DFT results

monoclinic ZrO2 in P21/c, Os on Zr's site, charge 0, spin 1, about C1 symmetry, nucleus: Zr with 7 O at 2.05 to 2.26 Å, 3.19 Å from the atom with the most spin
functional: DD-PBE0 on HSE06 geometries
remark: hardly checked against measurements for such a metal; the isotropic part is numerically unsure by about 3 MHz; the isotropic part lacks core polarization
isotropic ⁹¹Zr hyperfine coupling a: -10.6 MHz